Simulation summary

KInI4 (potassium indium iodide) (I-4); r2SCAN meta-GGA; atomic volume 49.8 Å^3/atom